Task: estimate the r²SCAN+rVV10 result for BiGaO3 (#148).
Answer: total magnetic moment per atom 0.0 μ_B/atom